PBEsol gives KNaAsH (P3m1) a lattice constant a of 5.079 angstrom, a unit-cell edge length c of 4.286 angstrom, a density of 2.394 g/cc, an avg. NN distance rNN of 2.267 angstrom and an average distance from As to the nearest atom of 1.570 angstrom. r2SCAN gives Ta₄V₂C₃ (P3m1) a lattice constant a of 3.050 angstrom and a unit-cell edge length c of 14.37 angstrom. r2SCAN predicts that In substituting for Hf in a sheet of HfSHBr (1 in 9) has a lattice constant a of 3.546 angstrom, a z_max − z_min of the atomic positions of 3.720 angstrom, a ⟨dNN⟩ (dopant site, 3-fold coordination) of 2.396 angstrom and a change in the in-plane area per atom of 1.327 %. PBEsol gives platinum on the nickel site in MnFePdNi (P3m1) (25% Pt) (remark: doubtful) a lattice constant a of 2.579 angstrom, a unit-cell edge length c of 8.250 angstrom, a ⟨dNN⟩ (dopant site, 12-fold coordination) of 2.600 angstrom and a relative change in volume per atom of 2.711 %. r2SCAN predicts that aluminum on the cadmium site in CdHg₂SeTe₂ (I-4m2) (1 in 5) has a lattice constant a of 4.550 angstrom, a unit-cell edge length c of 19.26 angstrom, a ⟨dNN⟩ (dopant site, 4-fold coordination) of 2.652 angstrom and a relative change in volume per atom of -0.535 %. r2SCAN+rVV10 gives SnGeTe₃ (P-31m) a lattice constant a of 7.158 angstrom and a unit-cell edge length c of 7.155 angstrom. r2SCAN predicts that vanadium on the manganese site in TiMo₂Mn (F-43m) (1 in 8) has a lattice constant a of 6.132 angstrom, a ⟨dNN⟩ (dopant site, 8-fold coordination) of 2.688 angstrom and a relative change in volume per atom of 0.702 %. r2SCAN predicts that bismuth on the antimony site in CuSbAs₂ (I-42d) (1 in 8) has a lattice constant a of 5.776 angstrom, a unit-cell edge length c of 11.69 angstrom, a ⟨dNN⟩ (dopant site, 4-fold coordination) of 2.761 angstrom and a relative change in volume per atom of 0.668 %.